Calculated properties

Task: estimate the revPBE result for triclinic CuWO4 (remark: it relaxed far from the starting structure).
Answer: formation energy per atom -1.46 eV/atom
As measured, it has a formation enthalpy of -1105 kJ/mol (298 K).

Task: estimate the GGA-PBE result for Cs2PdSe8 (space group I4_1/acd, No. 142).
Answer: formation energy per atom -0.52 eV/atom

Task: estimate the GGA-PBEsol result for orthorhombic LuFeO3 (space group Pnma).
Answer: formation energy per atom -2.44 eV/atom

Task: estimate the HSE result for HfAu (space group P4/nmm, No. 129).
Answer: formation energy per atom -0.56 eV/atom

Q: What does optB86b-vdW give for AuTeI (space group P2_1/c, No. 14)?
A: The formation energy per atom is -0.09 eV/atom.

Task: estimate the B3LYP result for WCl4 (space group C2/m, No. 12).
Answer: formation energy per atom -0.94 eV/atom
Experimentally, it has a formation enthalpy of -443 kJ/mol (298 K).

Task: estimate the vdW-DF2 result for RbCu2VS4 (space group Ama2, No. 40).
Answer: formation energy per atom -0.95 eV/atom

Q: What does OFR2 give for PbCuAsS3 (space group Pmn21)?
A: The formation energy per atom is -0.36 eV/atom.